LiAg2Cl6 (P321) by SevenNet-0 (machine-learned potential) => C44 4.82 GPa, Voigt-Reuss-Hill Poisson ratio ν_VRH 0.408, speed of sound (longitudinal, polycrystalline) 2.794 km/s, speed of sound (shear waves, polycrystal) 1.103 km/s, Debye temperature ΘD from the average sound velocity 128.8 K
Ni2Cu3Al3 (P-6m2) by MACE-MPA-0 (machine-learned potential) => C44 42.62 GPa
LiTiC2O6 (R32) by PET-OMat-S (machine-learned potential) => C44 8.87 GPa, Voigt-Reuss-Hill Poisson ratio ν_VRH 0.321
Mg2Cu4S3Se3 (P3m1) by PET-MAD-S 1.6 (machine-learned potential) => C44 11.48 GPa, Voigt-Reuss-Hill Poisson ratio ν_VRH 0.378, speed of sound (longitudinal, polycrystalline) 4.574 km/s, speed of sound (shear waves, polycrystal) 2.027 km/s, Debye temperature ΘD from the average sound velocity 249.3 K
CdHgSeTe (P3m1) by PET-MAD-S 1.6 (machine-learned potential) => C44 8.53 GPa, Voigt-Reuss-Hill Poisson ratio ν_VRH 0.376, speed of sound (longitudinal, polycrystalline) 2.914 km/s, speed of sound (shear waves, polycrystal) 1.301 km/s, Debye temperature ΘD from the average sound velocity 137.1 K
ordered Sn0.5Ge0.5S (R-3m) by PBEsol => C44 62.12 GPa, Voigt-Reuss-Hill Poisson ratio ν_VRH 0.242, speed of sound (longitudinal, polycrystalline) 4.925 km/s, speed of sound (shear waves, polycrystal) 2.874 km/s, Debye temperature ΘD from the average sound velocity 342.5 K
BaSrRu2O6 (P4/mmm) by MACE-MPA-0 (machine-learned potential) => C44 67.39 GPa
hexagonal zinc telluride (P6_3mc) by RPBE => C44 12.39 GPa, Voigt-Reuss-Hill Poisson ratio ν_VRH 0.293, speed of sound (longitudinal, polycrystalline) 3.330 km/s, speed of sound (shear waves, polycrystal) 1.803 km/s, Debye temperature ΘD from the average sound velocity 188.4 K; vs experiment: ZnTe (F-43m): Poisson's ratio 0.31, longitudinal speed of sound 3.8 km/s (298 K); ZnTe (cubic, F-43m): Debye temperature 225 K (single crystal)